DFT results

| compound | case | method | remark | O K-edge absorption intensity at the top of peak 1 of 3 (as a cross section) [Mb] | O K-edge XAS intensity at the top of peak 2 of 3 (as a cross section) [Mb] | photoabsorption cross-section σ at the 3rd of 3 O K-edge peaks [Mb] |
|---|---|---|---|---|---|---|
| amorphous InGaZnO_x (In/Ga/Zn molar ratio 3/1/1) | O atom (neighbours Zn at 2.01 Å (which has 5 O), Zn at 2.07 Å (4 O), In at 2.11 Å (5 O), Zn at 2.13 Å (5 O)), defect-free, quenched sample 8, 1 eV broadening, energy scale calibrated to ZnO's measured peak | LAK with a full core hole on r2SCAN geometries | not checked against measurements; a learned potential made the glass | 1.07 | 0.44 | 0.47 |